Calculated properties

MACE-MPA-0 (machine-learned potential) run on tetragonal TaPtNi2 [No. 139] finished: K0 = 238 GPa
PBEsol run on tetragonal CoAlRuCu [No. 139] finished: ΔHf = -0.15 eV per atom
LAK run on tetragonal Ta3Cr5 [No. 123] finished: computed E_gap = 0.00 eV
r²SCAN run on Hg2Cd3S5 [R3m], on the lattice of Hg2Zn3S5 (remark: without LO-TO splitting) finished: maximum zone-center phonon frequency (no LO-TO splitting) = 366 cm-1
PBEsol run on monoclinic Cd2SiO4 [No. 12] (remark: without LO-TO splitting) finished: maximum zone-center phonon frequency (no LO-TO splitting) = 766 cm-1
PBEsol+D3 run on rhombohedral BaGeF6 [No. 166] (remark: doubtful: it includes the strain energy of another functional's geometry) finished: ΔHf = -3.32 eV per atom
r2SCAN+D3(BJ) run on hexagonal ZrS2 [No. 186], +3.6% [0001] uniaxial strain, lateral dimensions fixed finished: computed minimum direct band gap = 1.991 eV
PET-OMat-S (machine-learned potential) run on antiperovskite Mg3NSb finished: average lattice thermal conductivity at 300 K = 6.784 W m-1 K-1, average κL at 300 K (isotopically pure) = 6.940 W m-1 K-1
MACE-MPA-0 (machine-learned potential) run on orthorhombic Pd4SiGe [No. 74] finished: ΔHf = -0.55 eV per atom
HSE06 run on tetragonal HfCo3Zn2 [No. 123] (remark: doubtful: the cell isn't fully relaxed) finished: computed E_gap = 0.00 eV
r²SCAN run on trigonal PtGe [No. 156] finished: density of states within about 0.2 eV of the Fermi energy = 0.503 states/eV per atom
HSE06 run on cubic FrAlO2 [No. 227] finished: ΔHf = -2.51 eV per atom
HISS run on tetragonal CaPdAl6 [No. 123], -0.8% (001) biaxial strain finished: computed E_gap = 0.00 eV
r²SCAN run on orthorhombic Al6As5Sb [No. 21], at a pressure of 2 GPa finished: V/N = 23.3 Å3/atom
PET-MAD-S 1.6+D3(BJ) (machine-learned potential) run on trigonal Cd2HgZn3S6 [No. 156], -2% (10-10) biaxial strain finished: V/N = 21.7 Å3/atom
HSE06 run on TiAgGa [Amm2] finished: density of states within about 0.4 eV of the Fermi energy = 0.464 states/eV per atom, Γ-point frequency of the computational cell's topmost phonon branch = 224.7 cm-1